Crystal	Symmetry	System	Theory	Remark	Surface formation energy [J m-2]	experiment
Sc$_2$PtLi	Fm$\bar{3}$m	(1 1 0)-oriented surface, 4.7 Å thick film	PBE	-	1.15	-
Y$_2$HfSiO$_7$	Cm	(0 1 0)-oriented surface, 9.2 Å thick film	PBEsol	-	1.18	-
CoTiO$_3$	R$\bar{3}$	(0001)-oriented surface, 4.6 Å thick film	rigid-ion Morse (force field)	-	0.93	-
TiZrO$_4$	P$\bar{4}$2$_1$m	(1 0 0)-oriented surface, 9.5 Å thick film	PET-OMat-S (machine-learned potential)	-	0.76	-
B2NP	R3m	(11-20) surface, 5.8 Å film	PET-MAD-S 1.6 (machine-learned potential)	-	-0.03	-
InGa$_2$Al$_2$As$_5$	R3m	(11$\bar{2}$0)-oriented surface, 6.1 Å thick film	PET-OMAD-S (machine-learned potential)	-	0.67	-
vacancy-ordered double perovskite Cs2TeCl6	Fm-3m	(111) surface, 18.1 Å film	PBEsol	-	0.06	-
TiAuAg$_2$	P4/mmm	(1 1 0)-oriented surface, 4.8 Å thick film	PBE	doubtful: it includes the strain energy of another functional's geometry	1.03	-
θ-Al$_2$O$_3$	C2/m	(1 0 0)-oriented surface, 11.5 Å thick film	PET-MAD-S 1.6+D3(BJ) (machine-learned potential)	-	1.00	Al2O3 (phase not stated): mean surface energy 0.905 J/m² (polycrystal)
NiCu$_3$	Pmmm	(1 1 0)-oriented surface, 8.3 Å thick film	EAM (force field)	-	2.19	-
CuGaSTe	R3m	(11$\bar{2}$0)-oriented surface, 6.0 Å thick film	AM05	doubtful: it includes the strain energy of another functional's geometry	0.32	-
InGa$_2$P$_3$	Imm2	(0 1 0)-oriented surface, 5.9 Å thick film	PBEsol	-	0.86	-